Simulation summary

BiSbTe3 (space group R3m), sheet, 1 layer by r2SCAN+rVV10 (remark: doubtful) -> conduction band minimum below the vacuum level 4.31 eV
SnSeO4, free-standing 2D crystal by PBE -> conduction band minimum below the vacuum level 4.08 eV
rhombohedral scandium(III) telluride (space group R-3m), free-standing 2D crystal, 2 monolayers by PBE+D3(BJ) -> conduction band minimum below the vacuum level 4.84 eV
orthorhombic Al3P2As (space group Imm2), (010) surface, slab thickness = 17.6 Å by PBE -> conduction band minimum below the vacuum level 4.41 eV
rhombohedral antimony telluride (space group R-3m), free-standing 2D crystal, 1L by PBE+D3(BJ) -> conduction band minimum below the vacuum level 4.13 eV
rhombohedral BiSbSe2Te (space group R-3m), free-standing 2D crystal, 2 monolayers by PBE+D3(BJ) -> conduction band minimum below the vacuum level 4.74 eV
rhombohedral ordered Mg0.5Zn0.5Se (space group R3m), (11-20) surface, slab thickness = 8.2 Å by PBEsol -> conduction band minimum below the vacuum level 3.73 eV
Si4H, free-standing 2D crystal, Br-terminated in place of the outermost H by HSE06@PBE -> conduction band minimum below the vacuum level 4.24 eV
rhombohedral ordered In0.5Ga0.5Te (space group R-3m), (11-20) surface, slab thickness = 8.6 Å by PBE -> conduction band minimum below the vacuum level 4.83 eV
rhombohedral ordered Li2S0.5Se0.5 (space group R-3m), (11-20) surface, slab thickness = 8.3 Å by PBE+D4 -> conduction band minimum below the vacuum level 2.06 eV
epsilon-gallium telluride (space group P-6m2), free-standing 2D crystal, 2 monolayers by rev-vdW-DF2 (remark: doubtful) -> conduction band minimum below the vacuum level 4.20 eV
monoclinic W2MoS3Se3 (space group Cm), free-standing 2D crystal, 1L by PBE+D3(BJ) (remark: doubtful) -> conduction band minimum below the vacuum level 3.57 eV
indium nitride, (11-20) slab, thickness of about 7 Å, with substitution of the outermost In by Ga by PBE -> conduction band minimum below the vacuum level 4.85 eV
rhombohedral ordered CdS0.2Te0.8 (space group R3m), (11-20) surface, slab thickness = 9.2 Å by PBE+D3 -> conduction band minimum below the vacuum level 4.00 eV
monoclinic CdSn2O3 (space group C2/m), (100) surface, slab thickness = 4.6 Å by vdW-DF-C09 -> conduction band minimum below the vacuum level 3.37 eV
ordered Ga0.5Al0.5N, (110) slab, around 10 Å thick, {100} surface in the parent cubic setting, substitutional Y on the outermost Al sites by PBEsol -> conduction band minimum below the vacuum level 4.36 eV
alpha-Ga2O3 (space group R-3c), (0001) surface, 9.0 Å film by PBE+D3 -> conduction band minimum below the vacuum level 4.10 eV; vs observed: Ga2O3 (β): electron affinity 4 eV (bulk)
rhombohedral PbHgTe2 (space group R3m), free-standing 2D crystal, 1L by SCAN -> conduction band minimum below the vacuum level 4.86 eV
monoclinic magnesium metasilicate (space group C2/m), (001) surface, slab thickness = 5.6 Å by PBE -> conduction band minimum below the vacuum level 3.64 eV
trigonal lanthanum yttrium oxide (space group P3m1), (11-20) surface, slab thickness = 3.8 Å by PBEsol -> conduction band minimum below the vacuum level 1.50 eV
ZrSnS4 (space group P2/m), sheet, 2 layers by PBE+D3(BJ) -> conduction band minimum below the vacuum level 6.33 eV
ferroelectric orthorhombic hafnium oxide, (100) surface, slab thickness = 10.4 Å by LDA -> conduction band minimum below the vacuum level 3.42 eV; vs observed: HfO2 (phase not stated): electron affinity 2.7 eV
monoclinic Ca2Ge2Se3Te3 (space group Cm), (010) surface, slab thickness = 9.6 Å by PBEsol -> conduction band minimum below the vacuum level 3.98 eV
MgCdAsCl (space group P3m1), (11-20) surface, 8.8 Å film by r2SCAN+D3(BJ) (remark: doubtful: the cells may differ in a second way, such as a distortion that only some of them made, so their differences needn't come from the stated change) -> conduction band minimum below the vacuum level 4.83 eV